Calculated properties

* H loss from Mo(N(CH<sub>3</sub>)<sub>2</sub>)4* to give Mo(CH<sub>3</sub>NCH<sub>2</sub>)(N(CH<sub>3</sub>)<sub>2</sub>)3* and H* on Mo(110) in the presence of 14.3 Zn adatoms per nm², 1.75 nm² surface supercell: harmonic transition-state theory on rev-vdW-DF2 (remark: this method missed its lab check on clean surfaces' barriers; the barrier may be too high, as the path starts above the reactants' lowest state; may be too fast, as any rise to the separated fragments isn't counted) log10 of the forward rate coefficient in s⁻¹ at 200 °C -4.3, log10 of the forward rate coefficient in s⁻¹ at 300 °C -1.8, log10 of the forward rate coefficient in s⁻¹ at 400 °C -0.1, log10 γ at 300 °C, γ = reaction probability per gas-surface collision -11.5
* the reaction AlHCl* → AlCl* + H* on Al-terminated NiAl(100): harmonic transition-state theory on optB88-vdW//rev-vdW-DF2 (remark: the same calculation in rev-vdW-DF2 missed its lab check on barriers) log10 of the forward rate coefficient in s⁻¹ at 200 °C 9.7, log10 of the forward rate coefficient in s⁻¹ at 300 °C 10.3, log10 of the forward rate coefficient in s⁻¹ at 400 °C 10.7, log10 of the reverse rate constant in s⁻¹ at 300 °C, per site at unit coverages 7.2
* reaction Rh(CH2CHCHCH2)(Cp)* → Rh(CH2CHCHCH2)* + (Cp)* on Rh(211) precovered with 7.9 O per nm², 1.78 nm² surface supercell: harmonic transition-state theory on RPBE//rev-vdW-DF2 (remark: the layer rearranges into a higher form than its reference, and a lower one may exist; the saddle is mainly another motion than the bond's breaking; may be too fast, as any rise to the separated fragments isn't counted; the reactant is unbound in this method, so this means little) log10 of the forward rate coefficient in s⁻¹ at 200 °C 9.1, log10 of the forward rate coefficient in s⁻¹ at 300 °C 9.8, log10 of the forward rate coefficient in s⁻¹ at 400 °C 10.3
* reaction Al(C2H5)2(acac)* → Al(C2H5)(acac)* + C2H5* on Al/Ru-terminated RuAl(110), acac: acetylacetonate: harmonic transition-state theory on rev-vdW-DF2 (remark: this method missed its lab check on barriers) log10 of the forward rate coefficient in s⁻¹ at 200 °C 12.2, log10 of the forward rate coefficient in s⁻¹ at 300 °C 12.3, log10 of the forward rate coefficient in s⁻¹ at 400 °C 12.3, log10 of the reverse rate constant in s⁻¹ at 300 °C, per site at unit coverages 9.1, log10 γ at 300 °C, γ = reaction probability per gas-surface collision 0.0
* surface reaction SiH<sub>4</sub>* → SiH<sub>3</sub>* + H* over Ir(111) in the presence of 1.9 adsorbed acac groups per nm², 1.61 nm² cell, acac: acetylacetonate: harmonic transition-state theory on r2SCAN+rVV10//rev-vdW-DF2 (remark: the same calculation in rev-vdW-DF2 missed its lab check on clean surfaces' barriers; an adsorbed state may be short-lived; it may split as it lands; the path may rise further; only an estimate, as no saddle converged) log10 of the forward rate coefficient in s⁻¹ at 200 °C 9.6, log10 of the forward rate coefficient in s⁻¹ at 300 °C 10.0, log10 of the forward rate coefficient in s⁻¹ at 400 °C 10.2
* H transfer from adsorbed CH<sub>3</sub>CH<sub>2</sub>OH to the surface, leaving adsorbed CH<sub>2</sub>CH<sub>2</sub>OH, on Ru(0001) already bearing 1.9 MeCp ligands per square nanometer, 1.59 nm² surface supercell: harmonic transition-state theory on RPBE//rev-vdW-DF2 (remark: the reactant is unbound in this method, so this means little) log10 of the forward rate coefficient in s⁻¹ at 200 °C 1.3, log10 of the forward rate coefficient in s⁻¹ at 300 °C 3.2, log10 of the forward rate coefficient in s⁻¹ at 400 °C 4.5
* reaction ScI3* + Al* → ScI2* + AlI* on Al/Sc-terminated Al3Sc(111) precovered with 16.4 Al per nm², 1.16 nm² surface supercell: harmonic transition-state theory on RPBE//rev-vdW-DF2 (remark: the surface itself rearranges; the layer rearranges into a lower form than its reference; an adsorbed state may be short-lived; a lower minimum lies just before the saddle; may be too fast, as any rise to the separated fragments isn't counted) log10(k<sub>f</sub>/s⁻¹) at 200 °C, per site at unit coverages 5.6, log10(k<sub>f</sub>/s⁻¹) at 300 °C, per site at unit coverages 6.8, log10(k<sub>f</sub>/s⁻¹) at 400 °C, per site at unit coverages 7.6
* reaction Cu(dmap)* → Cu(CH3N(CH2)CH2CH(CH3)O)* + H* on Al/Cu-terminated θ-CuAl2(101), dmap: 1-dimethylamino-2-propoxide: harmonic transition-state theory on r2SCAN+rVV10//rev-vdW-DF2 (remark: the same calculation in rev-vdW-DF2 missed its lab check on barriers) log10 of the forward rate coefficient in s⁻¹ at 200 °C -5.2, log10 of the forward rate coefficient in s⁻¹ at 300 °C -1.9, log10 of the forward rate coefficient in s⁻¹ at 400 °C 0.5
* reaction AlF* → Al* + F* on Al-terminated D023-ZrAl3(110): harmonic transition-state theory on optB88-vdW//rev-vdW-DF2 (remark: the same calculation in rev-vdW-DF2 missed its lab check on barriers) log10 of the forward rate coefficient in s⁻¹ at 200 °C 10.0, log10 of the forward rate coefficient in s⁻¹ at 300 °C 10.4, log10 of the forward rate coefficient in s⁻¹ at 400 °C 10.7, log10 of the reverse rate constant in s⁻¹ at 300 °C, per site at unit coverages 8.4, log10 γ at 300 °C, γ = reaction probability per gas-surface collision 0.0